First-principles data

At the r2SCAN+rVV10 level, an SnS-type monolayer of GeSe (at -1% biaxial strain, uniform polarization reversal at fixed lattice) (remark: not checked against measurements; the gap closes away from the polar form, so it's sensitive to the k-mesh) shows an E_barrier (polarization switching) of 367.58 meV per 4-atom cell.